the Ni-Ag-Cu compound NiAgCu4 (P-3m1, #164) was studied in PBEsol (remark: without LO-TO splitting), where its highest phonon wavenumber at q = 0 (without LO–TO splitting) equals 281 cm-1.